DFT results

monoclinic MnO6PdY2 (P21/c) was studied in r2SCAN+U, where its mean Bader basin volume (Y) equals 12.1 Å³, its mean Bader basin volume (Mn) equals 6.8 Å³, its mean Bader basin volume (Pd) equals 13.1 Å³ and its mean Bader basin volume (O) equals 11.9 Å³. Sc2NiCuC (P4/mmm) was studied in DFT-r2SCAN, where its colour CIELAB (L*) equals 75, its colour CIELAB (a*) equals -4, its colour CIELAB (b*) equals 7 and its colour CIELAB (C*) equals 8. rhombohedral Al2Au4MgSc (R-3m) was studied in DFT-r2SCAN, where its elastic constant (C11) equals 174 GPa, its elastic constant (C12) equals 101 GPa, its elastic constant (C13) equals 99.1 GPa, its elastic constant (C33) equals 138 GPa, its elastic constant (C44) equals 27.2 GPa and its elastic constant (C14) equals -14.6 GPa. Within r2SCAN+rVV10, orthorhombic Sb3Y5 (Pnma) is found to have a net spin moment (with spin-orbit coupling) of 0.81 μB per formula unit. Within r2SCAN+rVV10, orthorhombic Br5FrRb4 (Immm) is found to have a mean Bader basin volume (Fr) of 44.4 Å³, a mean Bader basin volume (Rb) of 30.3 Å³ and a mean Bader basin volume (Br) of 49.0 Å³. triclinic Br6CuRbSc (P1) was studied in r2SCAN+rVV10, where its distance to the next valence band of its spin equals 0.11 eV. Within r2SCAN+rVV10, trigonal Br6Li2Th (P-31m) is found to have a mean electron effective mass of 34.00 electron masses. Within r2SCAN+rVV10, monoclinic CeCl3F (C2/m) is found to have a mean Bader charge (Ce) of 2.33 e, a mean Bader charge (Cl) of -0.54 e and a mean Bader charge (F) of -0.70 e.